Simulation summary

Crystal	Symmetry	Method	Formation energy per atom [eV per atom]
HgCd3Se2Te2	Cmm2	DFT-PBEsol	-0.4